gas-phase reaction ZrF2(OH)2 → ZrF(OH)2 + F | ωB97M-V//PBE0-D3(BJ) (remark: not checked against measurements) | bond dissociation enthalpy at 298 K 649.9 kJ/mol | Gibbs energy of reaction at 298 K and 1 bar 610 kJ/mol | Gibbs energy of reaction at 500 K and 1 bar 584 kJ/mol | Gibbs energy of reaction at 700 K and 1 bar 558 kJ/mol
non-crystalline In–Ga–Zn oxide with [In]:[Ga]:[Zn] = 1:1:4, O atom (bonded to 1 In and 3 Zn; 3.28 Å from the defect) at an O vacancy (charge 0; the missing O was bonded to 4 Zn; nearest metals Zn at 1.5 Å, Zn at 1.8 Å, Zn at 1.9 Å, Zn at 3.2 Å and Zn at 3.3 Å) | HSE06 on r2SCAN geometries (remark: such values missed their lab check; a learned potential made the glass) | quadrupole coupling C_Q of ¹⁷O 2.09 MHz
the gas-phase silylation SiHCl3 + Si2H6 → SiH3SiCl3 + SiH4 | transition-state theory with Eckart tunneling on r2SCAN-D4//ωB97X-D3(BJ) (remark: not checked against measurements) | log10 of the rate constant in cm³ molecule⁻¹ s⁻¹ (100 °C, high-pressure limit) -49.1 | log10 of the rate constant in cm³ molecule⁻¹ s⁻¹ (200 °C, high-pressure limit) -41.8 | log10 of the rate constant in cm³ molecule⁻¹ s⁻¹ (300 °C, high-pressure limit) -37.1 | log10 of the rate constant in cm³ molecule⁻¹ s⁻¹ (400 °C, high-pressure limit) -33.7
wurtzite zinc oxide (space group P63mc, hexagonal), pair made of an oxygen vacancy defect and an oxygen vacancy defect, charge +1, spin 1/2, about C1 symmetry, nucleus: Zn with 3 O at 1.94 to 1.95 Å, with the most spin | HSE06 (remark: this charge is never the stable one; the isotropic part lacks core polarization) | principal ⁶⁷Zn hyperfine value (smallest in size) 94.1 MHz | principal ⁶⁷Zn hyperfine value (middle in size) 94.3 MHz | principal ⁶⁷Zn hyperfine value (largest in size) 114 MHz
scission of surface-bound CH2NH2 into surface-bound CH2 and NH2 on the Hf/N termination of HfN(100) | r2SCAN+rVV10//rev-vdW-DF2 (remark: the same calculation in rev-vdW-DF2 missed its lab check; the program warned about an electronic state) | activation barrier from the adsorbed reactant 1.01 eV
alpha-cobalt, substitutional cadmium | RPBE (remark: this method missed its lab check) | change in formation energy at a hydrostatic volume change of -1.5% 163 meV | change in formation energy at a hydrostatic volume change of +1.5% -158 meV | change in formation energy at -2% biaxial strain in the (001) plane 312 meV | change in formation energy at +2% biaxial strain in the (001) plane -304 meV | change in formation energy at -1% strain under uniaxial stress along [100] 42 meV | change in formation energy at +1% strain under uniaxial stress along [100] -43 meV
low-density a-InGaZnO4 model with ρ = 5.53 g·cm⁻³, Ga atom (neighbours O at 1.84, 1.84 and 1.86 Å; H at 1.63 Å; nearest metal In at 3.04 Å; 1.63 Å from the defect) at an O vacancy holding two H (charge 0; as two H on metals; the missing O was bonded to 2 In, 1 Ga and 1 Zn; nearest metals Ga at 1.7 Å, Zn at 2.1 Å, In at 2.5 Å, In at 2.8 Å and Ga at 2.9 Å) | r²SCAN (remark: such values missed their lab check; a learned potential made the glass) | quadrupole coupling C_Q of ⁷¹Ga -12.7 MHz | field-gradient asymmetry η 0.32
wurtzite GaN (space group P63mc), interstitial W, net spin 1 μB at charge +3 and 2 μB at charge +2, in a metastable form at charge +3 | r²SCAN | mass-weighted displacement ΔQ between the charge states (+3/+2) 2.11 amu^½ Å | largest displacement of an atom between the charge states (+3/+2) 0.12 Å